DFT results

At the PBE level, AuNi3Sn4 (space group No. 12) shows a mean distance from the Ni site to its 8 nearest neighbours of 2.649 Å.